First-principles data

Task: estimate the HSE06 result for hexagonal ZrAuCu(11-20) in P-6m2 (slab thickness = 6.7 Å).
Answer: work function 4.29 eV

Task: estimate the PBEsol result for tetragonal Ir₄CoAl₅(110) in P4/mmm (slab thickness = 4.2 Å).
Answer: work function 4.97 eV

Task: estimate the r2SCAN+rVV10 result for hexagonal Co₅Ge₃(10-11) in P6₃/mcm (slab thickness = 9.3 Å).
Answer: work function 4.53 eV

Task: estimate the r2SCAN result for orthorhombic Au₃Sb₂(010) in Ibam (slab thickness = 5.7 Å).
Answer: work function 4.65 eV

Q: What does N12 give for monoclinic In₄Sn₅(010) in C2/m (slab thickness = 9.6 Å)?
A: The work function is 3.68 eV.

Task: estimate the GAM result for orthorhombic YPtGa₄(110) in Cmcm (slab thickness = 8.1 Å).
Answer: work function 3.69 eV

Q: What does PBEsol give for the (10-10) surface of Hf6CuAs2 in P-62m (12.7 Å film)?
A: The work function is 3.90 eV.

Q: What does r2SCAN+D3(BJ) give for the (110) surface of La8PtAu2 in C2/m (15.0 Å film)?
A: The work function is 2.74 eV.

Task: estimate the r2SCAN result for phosphorus substituting for tellurium in a sheet of GeTiTe₃ (site fraction 1/24) (remark: doubtful: the cells may be in different spin or electronic states, so their differences needn't come from the stated change).
Answer: work function 4.58 eV

Task: estimate the PBEsol result for rhombohedral Sn₂Si₇C(11-20) in R3m (slab thickness = 7.7 Å).
Answer: work function 4.50 eV

Q: What does r2SCAN+SOC give for tetragonal Ta₂WMo₃N₄(110) in P4mm (slab thickness = 8.5 Å)?
A: The work function is 3.65 eV.

Task: estimate the PBEsol result for rhombohedral SrIrZn₂(11-20) in R-3m (slab thickness = 4.3 Å).
Answer: work function 3.14 eV

Task: estimate the TM result for orthorhombic PtAu₃(110) in Pmmm (slab thickness = 11.6 Å).
Answer: work function 5.34 eV

Q: What does BEEF-vdW give for trigonal HfZrCN(11-20) in P3m1 (slab thickness = 4.8 Å)?
A: The work function is 3.63 eV.

Q: What does HSE06 give for tetragonal HfZr₂Cu(110) in P4/mmm (slab thickness = 6.7 Å)?
A: The work function is 3.80 eV.

Task: estimate the v2-sregTM result for a (100)-oriented slab of Pt₈Al (slab thickness ca. 8 Å, Miller indices {110} referred to the underlying cubic lattice).
Answer: work function 5.23 eV

Q: What does r2SCAN give for orthorhombic LaRh₂Zn₅(010) in Immm (slab thickness = 3.7 Å)?
A: The work function is 3.95 eV.

Q: What does r2SCAN give for hexagonal TaMoN₂(11-20) in P-6m2 (slab thickness = 4.3 Å)?
A: The work function is 3.78 eV.

Task: estimate the r2SCAN result for tetragonal Sc₃Ir₂Sn(110) in P4/mmm (slab thickness = 8.8 Å).
Answer: work function 3.89 eV

Q: What does MS-B86bl give for cubic TiV₂Ir(110) in F-43m (slab thickness = 8.5 Å)?
A: The work function is 4.46 eV.

Task: estimate the r2SCAN result for rhombohedral CuGePS(11-20) in R3m (slab thickness = 5.6 Å).
Answer: work function 5.41 eV

Task: estimate the HSE06 result for orthorhombic Au₂Zn₃(100) in Fdd2 (slab thickness = 4.6 Å) (remark: doubtful).
Answer: work function 4.48 eV

Q: What does optB86b-vdW give for the (100) surface of SrMnPdAs2 in I-4m2 (8.3 Å film)?
A: The work function is 4.13 eV.

Task: estimate the HISS result for orthorhombic Co₂N(100) in Pnnm (slab thickness = 8.4 Å).
Answer: work function 4.67 eV